{"formula": "trigonal Ga2AlAs3", "sg": "P3m1", "xc": "MACE-MPA-0 (machine-learned potential)", "lowest optical phonon at the zone centre (negative if imaginary) [cm⁻¹]": 36.86}